Calculated properties

Within r2SCAN, NbFe2Rh3 (space group #129) is found to have a maximum local magnetic moment of 3.37 μ_B, a net magnetization of 0.00 T, an abs((N_↑ − N_↓)/(N_↑ + N_↓)) at E_F of 0.00 % and an energetic preference for ferromagnetism over the lowest-lying alternative ordering of -15 meV per magnetic atom.

Within r2SCAN+rVV10, V3WTe7Se (space group #160) (remark: the magnetic order is undecided) is found to have a net spin moment of 0.1 Bohr magnetons per atom.

The (11-22) surface of Nb2MnFe3 (space group P63/mmc) was studied in r2SCAN, where its surface energy γ equals 2.6 J/m2.

Within G0W0 from HSE06, Cu2ZnMn(AsO4)2 (space group #12) (start: HSE06) is found to have a QP energy gap E_g from HSE06-based G0W0 of 2.09 eV, a minimum direct quasiparticle gap within a single spin channel (G_0W_0, HSE06 starting point) of 2.20 eV, an energy separation between spin-up and spin-down conduction band minima from one-shot GW on HSE06 of 0.00 eV and a VBM spin splitting (G0W0, HSE06 starting point) of 0.00 eV.

NiAlBO4 (space group #62) was studied in r2SCAN+U, where its bulk modulus K equals 202 GPa.

Within r2SCAN+rVV10, MnSn(OH)6 (space group #148) is found to have a shear modulus of elasticity of 43 GPa and an elastic modulus of 109 GPa.

Within r2SCAN, NdW2O7 (space group #63) is found to have an E_form of -2.6 eV per atom.

Within r2SCAN, Tl5PbSi3 (space group #11) is found to have an average volume per atom of 27 Å³/atom.

Within r2SCAN+rVV10, a (0001)-oriented 1T-MoS2 surface is found to have a workfunction of 5.3 eV. As measured, MoS2 (P63/mmc) has a work function of 3.9 eV (isolated thin layered sample, UPS).

Cu2Sn3SiN4 (space group P3) was studied in r2SCAN+rVV10, where its mass density equals 6.79 g/cm3, its energy relative to competing phases equals 100 meV per atom and its cohesive energy of the solid equals 4.50 eV per atom.

Within r2SCAN, VMoC (space group #18) is found to have an average volume per atom of 12 Å³/atom.

Within r2SCAN+U, YNiCoO4 (space group Pnma) is found to have an average volume per atom of 11 Å³/atom.

Within r2SCAN, Na3AlOs2Si2O12 (space group #142) is found to have a maximum local magnetic moment of 1.32 μ_B, a net magnetization of 0.00 T and an energetic preference for ferromagnetism over the lowest-lying alternative ordering of -54.4 meV per magnetic atom.

Within a photovoltaic cell's simulation (drift-diffusion, with HSE06's gap and AMSET on r2SCAN's bands), LiCu5Al6Te12 (space group #17) is found to have a PCE under a 520 nm laser of 58.5 %, a fill factor (FF) under a 520 nm laser of 86 %, a short-circuit current per unit incident power under 520 nm laser illumination of 396 mA/W and a V_oc under 520 nm laser irradiation of 1.72 V.

Au2RuO3 (space group Pm) was studied in r2SCAN, where its net spin moment equals 0.0 Bohr magnetons per atom.

Ba2MoN2 (space group R-3) was studied in r2SCAN+rVV10, where its average volume per atom equals 30 Å³/atom.

Ba2Ga2Se5 (space group C2/c) was studied in r2SCAN, where its average volume per atom equals 30 Å³/atom.

Li2NiCoO4 (space group #15) was studied in r2SCAN+U, where its maximal altermagnetic spin-splitting energy equals 0.45 eV, its mean altermagnetic band splitting equals 0.089 eV and its E(lowest non-altermagnetic order) − E(lowest altermagnetic order) equals 0.2 meV per magnetic atom.

Within r2SCAN+rVV10, Mn3S4 (space group #12) is found to have a mass density of 3.47 g/cm3, an energy relative to competing phases of 108 meV per atom, a cohesive energy of the solid of 4.11 eV per atom and an electronic DOS g(E_F) of 0.33 per eV per atom.

Within r2SCAN+rVV10, Al2NbVTe6 (space group #2) is found to have a maximum local magnetic moment of 2.19 μ_B and an energetic preference for ferromagnetism over the lowest-lying alternative ordering of -55 meV per magnetic atom.

Within PBEsol, Sc3TiW6Si8 (space group P21) is found to have an E_form of -0.6 eV per atom.

Mn5O8 (space group #148) was studied in HSE06, where its calculated VBM–CBM gap equals 2.2 eV.

Cs3SI (space group #129) was studied in r2SCAN, where its E_form equals -1.4 eV per atom.

Cu2ZnFeAl3Te8 (space group #35) was studied in r2SCAN+rVV10, where its net spin moment equals 0.0 Bohr magnetons per atom.

Within r2SCAN, Sc2CrN3 (space group #164) is found to have an E_form of -1.8 eV per atom.

Within r2SCAN+U, FeGaO3 (space group C2/m) is found to have a mass density of 5.33 g/cm3 and an energy relative to competing phases of 30 meV per atom. In the lab, FeGaO3 (orthorhombic, Pna21) shows a density of 5.53 g/cm³ (single crystal, X-ray density, Ga(2-x)Fe(x)O3 with x near 1, X-ray diffraction).

Within r2SCAN+U, Lu2CuO4 (space group #139) is found to have a calculated VBM–CBM gap of 1.1 eV.

Al2MoO6 (space group #136) was studied in r2SCAN+rVV10, where its average volume per atom equals 10 Å³/atom.

Sc2Ta3Ir5 (space group P21/m) was studied in r2SCAN, where its E_form equals -0.8 eV per atom.

CoPd5Pb2Bi2Se4 (space group #10) was studied in r2SCAN, where its maximum local magnetic moment equals 1.62 μ_B, its net magnetization equals 0.00 T, its abs((N_↑ − N_↓)/(N_↑ + N_↓)) at E_F equals 0.00 % and its energetic preference for ferromagnetism over the lowest-lying alternative ordering equals -10.6 meV per magnetic atom.

Y2Sc3Ni3 (space group #164) was studied in r2SCAN, where its calculated VBM–CBM gap equals 0.0 eV.

Zn3Sn3P4 (space group #115) was studied in r2SCAN+rVV10, where its net spin moment equals 0.0 Bohr magnetons per atom.